First-principles data

Crystal, Symmetry, Case, Method, Remark, Result
calcium platinum silicide (CaPtSi), P213, -, r²SCAN, -, net magnetic moment μ 0.00 μB per atom
K40Cu7SbO16Se8, Fmm2, -, HSEsol, -, theoretical bandgap 1.63 eV
Ac6O5I6, Pmm2, -, rev-vdW-DF2, -, heat of formation -2.67 eV per atom
ramsdellite MnO2, Pnma, (100) surface, the study of adsorption in HSE06+D4 (starting from r2SCAN's structures), -, energy change on hydrogen adsorption using the HSE06 hybrid functional with Grimme's D4 dispersion -2.45 eV
HgSb2O6, P-31m, -, HSEsol, -, V/N 12.9 Å^3/atom
zinc perrhenate (ZnRe2O8), P-3m1, (01-12) slab, r²SCAN, perhaps lowered by a distortion, surface energy per unit area 0.17 J/m^2
W2Tc2O13, P-1, -, r2SCAN+rVV10, -, calculated density 6.05 g/cc; decomposition energy (negative if stable) 83 meV per atom; E_coh 5.70 eV per atom
Hf5Re24, I-43m, -, r²SCAN, -, B0 323 GPa
chromium iridium tantalum oxide (Cr7IrTa8O32), P-1, -, r2SCAN+U, -, B0 184 GPa
Cs4Fe5Ge4Si3O24, P-1, -, r2SCAN+U, -, G 16 GPa; tensile modulus 42 GPa
germanium(II) selenide (GeSe), Cmcm, -, r2SCAN+D4, -, net magnetic moment μ 0.00 μB per atom
beryllium silicon nitride (BeSiN2), Pbam, -, r²SCAN, -, heat of formation -1.39 eV per atom
Bi2GeTeO8, P2/c, -, r²SCAN, -, theoretical bandgap 3.22 eV
GdVSb17As5S36, P1, -, r2SCAN+rVV10, -, heat of formation -0.39 eV per atom
BaGdO2F, Imma, (101) slab, r²SCAN, -, surface energy per unit area 0.81 J/m^2
Pd2IrSbTe2, Pnma, -, r²SCAN, -, heat of formation -0.31 eV per atom
SrLaScTiO6, Pc, -, r2SCAN+U, -, B0 174 GPa
MgBe3(CO3)4, C2, -, r2SCAN+rVV10, -, heat of formation -2.10 eV per atom
strontium yttrium oxide (SrYO), C2/m, -, r2SCAN+rVV10, -, heat of formation -2.10 eV per atom
Cs4Na2Gd2H3F9, Pm-3m, -, r²SCAN, the magnetic order is undecided, net magnetic moment μ 0.70 μB per atom
Li2LaInSe4, I-42m, -, r²SCAN, -, donor level depth EC − ED (hydrogenic model) 48.4 meV; effective donor Bohr radius aD 7.3 Å; static dielectric constant for point-charge screening 20.8
Cs2NaSbBr6, Fm-3m, -, "the study of doping limits (r2SCAN+rVV10, against HSE06's band edges)", -, EC − EF at the n-type doping limit 1.80 eV
tetragonal BaO2, I4/mmm, -, diffusion Monte Carlo on cohesion (with LDA's fixed nodes), -, diffusion Monte Carlo cohesive energy 4.51 eV per atom
Lu6Y6Ni2CuGa3Ge6, P21/m, (001) slab, RPBE, -, DFT-RPBE adsorption energy E_ads of N -0.97 eV
Lu2SeS2, C2/c, -, r2SCAN+rVV10, -, V/N 24.5 Å^3/atom
intermetallic Li2HfTiAl4, P4/mmm, -, r²SCAN, -, V/N 16.0 Å^3/atom
sodium cobalt oxide (Na2Co5O10), P-1, -, Slack's formula on r2SCAN+U+rVV10's elastic constants, -, phonon thermal conductivity at T = 300 K (Slack model) 2.8 W/(m·K)
intermetallic V2Pd, Fmmm, H in an interstitial position, r²SCAN, in a cell of 12 atoms, Eb of one added H atom 0.41 eV; relaxation volume of one H interstitial 2.4 Å3
Li3SiS, R-3m, -, HSE06, -, theoretical direct gap Eg^dir 1.79 eV
Rh11PdIn20Ga4Te4, Amm2, -, r²SCAN, -, calculated density 8.83 g/cc; decomposition energy (negative if stable) 69 meV per atom; E_coh 3.75 eV per atom; DOS at the Fermi level 0.25 per eV per atom
sodium thallium fluoride (NaTlF4), P4/mmm, -, r2SCAN+rVV10, -, net magnetic moment μ 0.00 μB per atom
Sr3(BO3)As, P63/mmc, -, r²SCAN, -, V/N 19.6 Å^3/atom